cubic MoSi [#198] | r2SCAN meta-GGA | compression modulus: 224 GPa
Ga15CrSi16O48 [Cm] | PBE0 | atomic volume: 11 Å³/atom